CuAl, (010) thin film, thickness ≈ 8 Å, indices referred to the ordered cell by DFT (r2SCAN) => vacuum work function 4.64 eV
Nb₃B₄ in C2/m, Hf dopant on a Nb site (HfNb) (7-fold site), substitution level 1/15 by DFT (r2SCAN) => energy of substitution -0.19 eV
Ga₂CuAgTe₃Se in P1 by hybrid DFT (HSE06) => ΘD (elastic) 217.9 K
AgScSrTe₃ in P2₁/m by DFT (r2SCAN) => computed max. energy gap near EF 0.648 eV, computed occupied-unoccupied gap 0.648 eV
BeHgZn2S4 in R3m, (11-20) surface, 3.8 Å film by hybrid DFT (HSE06) => computed energy gap 3.58 eV
SnRbCl₂I (110) surface in P-1, 9.2 Å thick by HLE16 => computed Eg^dir 3.749 eV
AgTi₂ in I4/mmm, As dopant on a Ti site (AsTi), substitution level 1/18 by DFT (r2SCAN) => a-axis length 2.876 Å, c-axis lattice parameter 12.33 Å, average of the 12 shortest interatomic distances from the doping site 2.895 Å, volume change per atom -0.492 %
GaAgMgBa (11-20) surface in R3m, 7.0 Å thick by HSE03+SOC (remark: doubtful: it includes the strain energy of another functional's geometry) => surface energy 0.63 J/m2
ZnLaAsN in P6₃mc, neutral N-on-As antisite defect (NAs), 32-atom supercell, elemental reference states by PET-MAD-S 1.6 (machine-learned potential) => defect formation energy 2.10 eV
Ba3SrTa2O9 in P-3m1, Y substituting for Ta, 1 in 4 by optPBE-vdW => total spin moment ms of the cell 2 μB, maximum local spin moment 0.512 μB
IrMo₃ in Pm-3n by AM05 => electronic density of states near the Fermi level (within about 0.4 eV) 1.036 states/eV per atom
CuAgCs₂O₄ in Amm2 by hybrid DFT (HSE06) => computed energy gap 2.93 eV
CuBO₂ in I-42d, Pb dopant on a B site (PbB), substitution level 1/10 by DFT (r2SCAN) => total spin moment ms of the cell 1 μB, maximum local spin moment 0.289 μB
AlIrBaO₆ (11-20) surface in P312, 10.1 Å thick by hybrid DFT (HSE06) => computed Eg^dir 1.108 eV
AlGa₇Te₂Se₆ in P3m1 by DD-RSH-CAM => computed max. energy gap near EF 1.713 eV, computed occupied-unoccupied gap 1.713 eV
TlPdY in P31m by r2SCAN+D3(BJ)-ATM => electronic density of states near the Fermi level (within about 0.4 eV) 0.576 states/eV per atom